Simulation summary

[PBEsol at r2SCAN's lattice] zircon-type ZrSiO₄, defect pair of P at the Si position and P at the Si position (PSi–PSi), Cs-symmetric defect, net charge 0 (remark: the structure may be metastable in r2SCAN): mean distance from P to 4 O neighbours (for the defect's P with the shorter distance to its nearest O) = 1.551 Å, mean distance from P to 3 O neighbours (for the defect's P with the longer distance to its nearest O) = 1.591 Å